- Cs3Rb3Au4I2 (space group C2/m): MS1 excess enthalpy over a mechanical mixture of Immm Cs3Au2I and Immm Rb3Au2I 2.788 meV/atom
- cubic ZrCu2Ga (space group Fm-3m), -2.25% uniaxial strain along [111]: SCAN+rVV10 density of states within about 0.2 eV of the Fermi energy 0.271 states/eV per atom, Fermi velocity averaged over the Fermi surface 8.110 10⁵ m/s, strain energy per atom 3.347 meV/atom, uniaxial stress σ (positive in tension) -4.637 GPa
- orthorhombic ordered Ge0.5Si0.5O2 (space group Cmmm): DFT (PBEsol) cell volume per atom 8.6 Å³/atom
- tetragonal LaEu3Fe4C4 (space group I4mm): DFT (PBEsol) calculated VBM–CBM gap 0.00 eV
- rhombohedral ordered Ga0.2Al0.8P (space group R3m): PET-OMAD-S+D3(BJ) (machine-learned potential) VRH shear modulus G 43.11 GPa, Hill Young's modulus EH 111.0 GPa, C11 154.0 GPa, C12 58.47 GPa, C13 48.92 GPa, C33 162.8 GPa
- triclinic MgHgSi2As3P (space group P1): HISS cell volume per atom 22.6 Å³/atom
- cubic Hf3TaO (space group Pm-3m): MACE-MPA-0 (machine-learned potential) lowest zone-centre optic mode frequency (negative when imaginary) 106.4 1/cm
- monoclinic YO2 (space group C2/m): r2SCAN meta-GGA average high-frequency dielectric constant 3.880, orientationally averaged refractive index in the long-wavelength limit 1.970